First-principles data

Crystal	Case	Functional	Remark	Result
amorphous multicomponent oxide with In, Ga and Zn cations in a mole ratio of 1:3:2	Ga atom (bonded to 4 O; 3.10 Å from the defect) at an O vacancy holding one H (charge -1; as H on metal; the missing O was bonded to 3 Ga; nearest metals Ga at 1.6 Å, Ga at 1.8 Å, Ga at 2.1 Å, Ga at 3.4 Å and Ga at 3.6 Å)	HSE06 on r2SCAN geometries	such values missed their lab check; a learned potential made the glass; metals trap two of the electrons, and in HSE06 such forms are almost never as stable as charge +1	C_Q(⁷¹Ga) 11.0 MHz
low-density amorphous InGaZnO4 (4.75 g/cm³)	Ga atom (bonded to 4 O; 3.65 Å from the defect) at interstitial H (charge -1; as H on metal; nearest metals In at 1.8 Å, Ga at 2.7 Å, Zn at 2.8 Å, Ga at 3.1 Å and In at 3.3 Å)	LAK on r2SCAN geometries	such values missed their lab check; a learned potential made the glass; usually not the lowest form at this charge	C_Q(⁷¹Ga) 24.9 MHz
amorphous In-Ga-Zn oxide (In:Ga:Zn = 5:1:6)	Ga atom (bonded to 5 O; 3.81 Å from the defect) at interstitial H (charge -1; as a hydroxyl; nearest metals Zn at 2.4 Å, Zn at 2.5 Å, In at 2.7 Å, Zn at 2.9 Å and Zn at 3.3 Å)	r²SCAN	such values missed their lab check; a learned potential made the glass; it may ionize in a larger cell; metals trap two of the electrons, and in HSE06 such forms are almost never as stable as charge +1	C_Q(⁷¹Ga) -21.4 MHz; quadrupolar asymmetry parameter η_Q 0.75
amorphous In-Ga mixed oxide with a molar In-to-Ga ratio of 1:5	Ga atom (bonded to 4 O at 1.82 to 1.91 Å), non-defective cell, melt-quench realization 2	LAK on r2SCAN geometries	such values missed their lab check; a learned potential made the glass	C_Q(⁷¹Ga) 13.2 MHz
amorphous Ga-Zn oxide (Ga:Zn = 5:1)	Ga atom (neighbours O at 1.88, 1.91, 2.04 and 2.07 Å; H at 1.59 Å; nearest metal Ga at 2.90 Å; 1.58 Å from the defect) at an O vacancy holding one H (charge -1; as H on metal; the missing O was bonded to 3 Ga; nearest metals Ga at 1.5 Å, Ga at 1.7 Å, Ga at 1.9 Å, Ga at 3.3 Å and Ga at 3.5 Å)	r²SCAN	such values missed their lab check; a learned potential made the glass; metals trap two of the electrons, and in HSE06 such forms are almost never as stable as charge +1	C_Q(⁷¹Ga) -23.4 MHz; quadrupolar asymmetry parameter η_Q 0.69
amorphous Ga-Zn oxide (Ga:Zn = 2:1)	Ga atom (bonded to 4 O at 1.81 to 1.87 Å), defect-free, quenched sample 2	r2SCAN with semicore states	such values missed their lab check; a learned potential made the glass	C_Q(⁷¹Ga) 17.3 MHz
amorphous In-Ga-Zn oxide (In:Ga:Zn = 4:2:3)	Ga atom (neighbours O at 1.81, 1.87 and 1.93 Å; H at 1.56 Å; nearest metal Zn at 2.87 Å; 1.56 Å from the defect) at an O vacancy holding one H (charge +1; as H on metal; the missing O was bonded to 1 In, 1 Ga and 1 Zn; nearest metals Ga at 1.9 Å, Zn at 2.3 Å, In at 2.6 Å, Zn at 3.0 Å and In at 3.5 Å)	LAK on r2SCAN geometries	such values missed their lab check; a learned potential made the glass	C_Q(⁷¹Ga) 26.5 MHz; quadrupolar asymmetry parameter η_Q 0.86
amorphous multicomponent oxide with In, Ga and Zn cations in a mole ratio of 1:1:2	Ga atom (bonded to 4 O; 2.64 Å from the defect) at an O vacancy holding one H (charge +1; as H on metal; the missing O was bonded to 1 Ga and 2 Zn; nearest metals Zn at 1.7 Å, Zn at 1.8 Å, Ga at 2.6 Å, Zn at 3.1 Å and Ga at 3.2 Å)	r²SCAN	such values missed their lab check; a learned potential made the glass	C_Q(⁷¹Ga) 22.0 MHz; quadrupolar asymmetry parameter η_Q 0.51
amorphous Ga-Zn mixed oxide with a molar Ga-to-Zn ratio of 1:1	Ga atom (bonded to 4 O at 1.80 to 1.90 Å), non-defective cell, melt-quench realization 2	r2SCAN with semicore states	such values missed their lab check; a learned potential made the glass	C_Q(⁷¹Ga) 15.5 MHz
amorphous multicomponent oxide with In, Ga and Zn cations in a mole ratio of 2:2:1	Ga atom (bonded to 4 O; 2.59 Å from the defect) at interstitial H (charge -1; as H on metal; nearest metals In at 2.0 Å, Ga at 2.1 Å, In at 2.2 Å, Ga at 2.6 Å and Ga at 3.0 Å)	LAK on r2SCAN geometries	such values missed their lab check; a learned potential made the glass; usually not the lowest form at this charge	C_Q(⁷¹Ga) -18.6 MHz
amorphous multicomponent oxide with In, Ga and Zn cations in a mole ratio of 2:3:1	Ga atom (bonded to 4 O; 3.56 Å from the defect) at interstitial H (charge -1; as a hydroxyl; nearest metals Zn at 2.5 Å, Ga at 2.5 Å, Ga at 2.6 Å, Ga at 2.8 Å and Ga at 3.2 Å)	r²SCAN	such values missed their lab check; a learned potential made the glass; metals trap two of the electrons, and in HSE06 such forms are almost never as stable as charge +1	C_Q(⁷¹Ga) 6.4 MHz; quadrupolar asymmetry parameter η_Q 0.60
amorphous In-Ga-Zn oxide (In:Ga:Zn = 1:4:1)	Ga atom (bonded to 4 O; 3.32 Å from the defect) at an O vacancy (charge 0; the missing O was bonded to 1 In and 2 Ga; nearest metals Ga at 1.6 Å, Ga at 1.7 Å, In at 2.0 Å, Ga at 3.0 Å and Ga at 3.3 Å)	r²SCAN	such values missed their lab check; a learned potential made the glass	C_Q(⁷¹Ga) -17.3 MHz; quadrupolar asymmetry parameter η_Q 0.41
amorphous In-Ga-Zn oxide (In:Ga:Zn = 2:1:2)	Ga atom (bonded to 5 O; 3.49 Å from the defect) at interstitial H (charge -1; as H on metal; nearest metals Ga at 1.6 Å, Ga at 2.1 Å, Zn at 2.9 Å, Ga at 3.2 Å and Ga at 3.2 Å)	HSE06 on r2SCAN geometries	such values missed their lab check; a learned potential made the glass; usually not the lowest form at this charge	C_Q(⁷¹Ga) 19.1 MHz
a-Ga2O3	Ga atom (bonded to 4 O; 3.77 Å from the defect) at an O vacancy holding one H (charge -1; as H on metal; the missing O was bonded to 3 Ga; nearest metals Ga at 1.1 Å, Ga at 1.6 Å, Ga at 2.5 Å, Ga at 3.1 Å and Ga at 3.4 Å)	LAK on r2SCAN geometries	such values missed their lab check; a learned potential made the glass; metals trap two of the electrons, and in HSE06 such forms are almost never as stable as charge +1	C_Q(⁷¹Ga) -16.9 MHz
amorphous In-Ga mixed oxide with a molar In-to-Ga ratio of 1:2	Ga atom (neighbours O at 1.81, 1.84, 1.86 and 1.91 Å; nearest metal Ga at 2.71 Å; 3.41 Å from the defect) at an O vacancy (charge +2; the missing O was bonded to 1 In and 2 Ga; nearest metals Ga at 2.1 Å, In at 2.1 Å, Ga at 2.2 Å, Ga at 2.6 Å and Ga at 3.4 Å)	HSE06 on r2SCAN geometries	such values missed their lab check; a learned potential made the glass; includes a lasting rearrangement of the glass	C_Q(⁷¹Ga) 30.3 MHz; quadrupolar asymmetry parameter η_Q 0.29
amorphous multicomponent oxide with In, Ga and Zn cations in a mole ratio of 3:2:1	Ga atom (bonded to 5 O; to 6 O without the defect; 2.32 Å from the defect) at an O vacancy (charge +2; the missing O was bonded to 2 In and 2 Ga; nearest metals In at 2.2 Å, Ga at 2.2 Å, Ga at 2.3 Å, In at 2.4 Å and In at 3.0 Å)	LAK on r2SCAN geometries	such values missed their lab check; a learned potential made the glass; includes a lasting rearrangement of the glass	C_Q(⁷¹Ga) -3.8 MHz
amorphous In-Ga mixed oxide with a molar In-to-Ga ratio of 3:1	Ga atom (bonded to 5 O; 3.22 Å from the defect) at an O vacancy (charge 0; the missing O was bonded to 1 In and 2 Ga; nearest metals Ga at 2.0 Å, In at 2.0 Å, Ga at 2.7 Å, Ga at 3.2 Å and In at 3.5 Å)	HSE06 on r2SCAN geometries	such values missed their lab check; a learned potential made the glass	C_Q(⁷¹Ga) 11.9 MHz
amorphous multicomponent oxide with In, Ga and Zn cations in a mole ratio of 5:1:3	Ga atom (bonded to 4 O at 1.80 to 1.90 Å), non-defective cell, melt-quench realization 1	LAK on r2SCAN geometries	such values missed their lab check; a learned potential made the glass; the sign means little, as η is near 1	C_Q(⁷¹Ga) 18.5 MHz
amorphous multicomponent oxide with In, Ga and Zn cations in a mole ratio of 1:2:1	Ga atom (bonded to 4 O; 3.57 Å from the defect) at an O vacancy (charge +2; the missing O was bonded to 1 In, 2 Ga and 1 Zn; nearest metals Ga at 2.4 Å, Zn at 2.5 Å, In at 2.5 Å, Ga at 2.8 Å and Ga at 3.6 Å)	LAK on r2SCAN geometries	such values missed their lab check; a learned potential made the glass	C_Q(⁷¹Ga) 11.1 MHz
amorphous multicomponent oxide with In, Ga and Zn cations in a mole ratio of 3:1:2	Ga atom (bonded to 4 O at 1.81 to 1.85 Å), non-defective cell, melt-quench realization 1	r²SCAN	such values missed their lab check; a learned potential made the glass	C_Q(⁷¹Ga) 20.3 MHz; quadrupolar asymmetry parameter η_Q 0.45